First-principles data

## ZnO (zinc oxide) (P3m1), Cd(Zn) (site 4 of 5), 1 in 15
SG4 results
remark: doubtful: it includes the strain energy of another functional's geometry
substitution energy: 1.06 eV

## Cu7IrAl8O16 (P2/m), far pair
r²SCAN+D3(BJ)-ATM results
remark: doubtful: it includes the strain energy of another functional's geometry
interaction energy of the pair (negative for attraction): -0.369 eV